First-principles data

According to r²SCAN with HSE06's shift, glassy Ge₂₉As₂₂Se₂₇S₂₂ (at.%) (remark: a learned potential made the glass; this method failed a lab check: Tauc gap, between like materials) has a calculated Tauc gap of 1.31 eV.
According to r²SCAN+rVV10, amorphous Hf64Al25Ti11 oxide (remark: a learned potential made the glass) has a density of 7.697 g/cm³, a Young's modulus of 149 GPa, a mean coordination of the cations of 5.95, a mean bond length of 2.036 Å and a formation energy of -3.56 eV/atom.
At the r²SCAN+rVV10 level, amorphous Al70Hf30 oxynitride with 32% N (remark: a learned potential made the glass) shows a density of 5.672 g/cm³, a Young's modulus of 175 GPa, a mean coordination of the cations of 4.87, a mean bond length of 1.948 Å and a formation energy of -2.72 eV/atom.
According to r²SCAN with HSE06's shift, amorphous Al54Ta30Nb16 oxide (remark: a learned potential made the glass) has a calculated Tauc gap of 4.67 eV and a refractive index at 633 nm of 1.911.
According to r²SCAN+rVV10, glassy (Al₂O₃)₀.₃₆₈(Ta₂O₅)₀.₂₃₂(SiO₂)₀.₂₈₈(HfO₂)₀.₁₁₂ (remark: a learned potential made the glass) has a density of 5.000 g/cm³, a Young's modulus of 97.7 GPa, a mean coordination of the cations of 4.73, a mean bond length of 1.844 Å and a formation energy of -3.12 eV/atom.
According to DFT-r2SCAN, amorphous Cu60N40 (remark: a learned potential made the glass) has a density of 5.719 g/cm³, a mean coordination of 7.64, a mean bond length of 2.392 Å and a formation energy of 0.651 eV/atom.
According to DFT-r2SCAN, glassy Si₀.₆₇Sr₀.₂₄B₀.₀₉O₁.₂₄₇N₀.₃₁₂ (remark: a learned potential made the glass) has a static dielectric constant of 6.94.
At the r²SCAN+rVV10 level, glassy Si₂₇Te₃₇Se₃₆ (at.%) (remark: a learned potential made the glass) shows a density of 4.010 g/cm³, a Young's modulus of 13.2 GPa, a mean coordination of 2.57, a mean bond length of 2.436 Å and a formation energy of -0.185 eV/atom.
At the r²SCAN with HSE06's shift level, glassy (Y₂O₃)₀.₃₄₉(Al₂O₃)₀.₂₃₈(HfO₂)₀.₄₁₃ (remark: a learned potential made the glass) shows a calculated Tauc gap of 5.66 eV and a refractive index at 633 nm of 1.937.
According to r²SCAN with HSE06's shift, glassy (In₂O₃)₀.₄₄₉(ZnO)₀.₃₄₈(SiO₂)₀.₂₀₃ (remark: a learned potential made the glass) has a refractive index at 633 nm of 2.010.
At the r²SCAN with HSE06's shift level, amorphous As22Se57S21 (remark: a learned potential made the glass) shows a refractive index at 1550 nm of 2.613.
At the r²SCAN+rVV10 level, glassy As₂₂Sb₂₁Te₃₄Se₂₃ (at.%) (remark: a learned potential made the glass) shows a density of 5.393 g/cm³, a Young's modulus of 20.1 GPa, a mean coordination of 2.57, a mean bond length of 2.692 Å and a formation energy of -0.0107 eV/atom.